With r2SCAN+rVV10, we obtain for Cs3KHg2F9 (cesium potassium mercury fluoride) [P-3m1] a plasma energy along the a direction of 0.65 eV, a plasma frequency for light polarized along b of 0.65 eV, an ωp,c of 0.34 eV and a max. eigenvalue of the ωp tensor of 0.65 eV.